Computed values

At the DFT-LDA level, Ca₃Cu₇Mg₂ (R3̄m, #166) shows a density of electronic states g(E) within roughly 0.4 eV on either side of the Fermi level of 0.508 states/eV per atom.
At the DFT (PBEsol) level, neutral interstitial N (Nᵢ) in Ni₃Sb (Pm3̄n, #223) (32-atom cell) shows a density of electronic states g(E) within roughly 0.4 eV on either side of the Fermi level of 0.870 states/eV per atom.
According to DFT (PBEsol), Hg substituting for Ga (site 1 of 3) in Ca4MgGa3 (P4/mmm) (1 in 12) has a density of electronic states g(E) within roughly 0.4 eV on either side of the Fermi level of 0.491 states/eV per atom.
According to MS-B86bl, a neutral W-on-Ta antisite (3-fold site) in Ta2NbWC3 (R3m) (28-atom cell) has a density of electronic states g(E) within roughly 0.4 eV on either side of the Fermi level of 0.369 states/eV per atom.
At the rev-vdW-DF2 level, BaIn₃Bi₂ (C2/m, #12) shows a density of electronic states g(E) within roughly 0.4 eV on either side of the Fermi level of 0.434 states/eV per atom.
At the rev-vdW-DF2 level, a neutral Si vacancy (V_Si) (site 3 of 4) in SnGeSi₄ (P3̄m1, #164) (36-atom cell) shows a density of electronic states g(E) within roughly 0.4 eV on either side of the Fermi level of 0.188 states/eV per atom.
According to r2SCAN+rVV10+SOC, W substituting for Hf (8-fold site) in Hf5Ge3 (P63/mcm) (1 in 20) has a density of electronic states g(E) within roughly 0.4 eV on either side of the Fermi level of 0.485 states/eV per atom.
According to HSE06 hybrid DFT, MgLaAg (P6̄2m, #189) has a density of electronic states g(E) within roughly 0.4 eV on either side of the Fermi level of 0.761 states/eV per atom.
According to DFT (PBEsol), an As atom occupying an O lattice site (As_O) (site 1 of 3) in trilayer nickelate La-438 (1 in 16) (remark: doubtful: the cells may differ in a second way, such as a distortion that only some of them made, so their differences needn't come from the stated change) has a density of electronic states g(E) within roughly 0.4 eV on either side of the Fermi level of 0.421 states/eV per atom, a spin polarisation of the electronic states near the Fermi level of -25.50 %, a net spin magnetisation per cell of 1.796 μB and a highest spin magnetic moment among all atomic sites of 0.758 μB.
According to HSE06 hybrid DFT, a Mn atom occupying a Mo lattice site (Mn_Mo) in TiTaWMo (F4̄3m, #216) (1 in 8) has a density of electronic states g(E) within roughly 0.4 eV on either side of the Fermi level of 0.937 states/eV per atom.
According to r2SCAN+rVV10, Hf₂MoPtSi₂ (Pmn2₁, #31) has a density of electronic states g(E) within roughly 0.4 eV on either side of the Fermi level of 0.511 states/eV per atom.
According to r2SCAN+D3(BJ)-ATM, a neutral O vacancy (V_O) (site 6 of 8) in NbTi₃O₈ (Cm, #8) (36-atom cell) has a density of electronic states g(E) within roughly 0.4 eV on either side of the Fermi level of 0.458 states/eV per atom.
According to HSE06 hybrid DFT, a neutral Nb vacancy (V_Nb) (next to 1 C and 5 N) in Ti₅Nb₃C₂N₆ (Pm, #6) (32-atom cell) has a density of electronic states g(E) within roughly 0.4 eV on either side of the Fermi level of 0.282 states/eV per atom.
According to HSEsol, Ni₅PbAs (P4/mmm, #123) has a density of electronic states g(E) within roughly 0.4 eV on either side of the Fermi level of 0.379 states/eV per atom.
At the OFR2 level, a neutral Se-on-Te antisite defect (Se_Te) in ordered YTe₀.₅Se₀.₅ (P4mm, #99) (32-atom cell) shows a density of electronic states g(E) within roughly 0.4 eV on either side of the Fermi level of 0.526 states/eV per atom.
According to optB86b-vdW, Ge₃BiGaTe₆ (Cm, #8) (remark: doubtful: the average over energy may be far from the value at the Fermi level itself, and can even change the other way) has a density of electronic states g(E) within roughly 0.4 eV on either side of the Fermi level of 0.364 states/eV per atom.